Computed values

[vdW-DF2] 1,2,4-triazole adsorbed on TiN(111), with a full layer of NH in the places of the next N, intact molecule, surface coverage 1.08 nm^-2 (remark: not checked against measurements; an idealized termination): E_slab+ads − E_slab − E_ads,free = -0.40 eV
[optB88-vdW//rev-vdW-DF2] Al(CH3)F2(ads) on Rh(211) (remark: the same calculation in rev-vdW-DF2 missed its lab check; some starts fell apart, so it may be short-lived): chemisorption or physisorption energy (negative if bound) = -1.86 eV, formation energy relative to Al(s), CH4(g), HF(g) and H2(g) = -4.20 eV
[r²SCAN+rVV10] acetylacetone in its enol form on bare W(110), intact molecule, surface coverage 0.88 nm^-2 (remark: this method missed its lab check): E_slab+ads − E_slab − E_ads,free = -3.12 eV
[optB88-vdW//rev-vdW-DF2] CH3C(CH2)CH3 adsorbed on Al-terminated RuAl(100) precovered with 1.9 tmm per nm², 1.07 nm² cell, tmm: trimethylenemethane (remark: the same calculation in rev-vdW-DF2 missed its lab check on clean surfaces): chemisorption or physisorption energy (negative if bound) = -0.85 eV, ΔΔE_ads vs. clean surface (positive = weaker binding) = 0.07 eV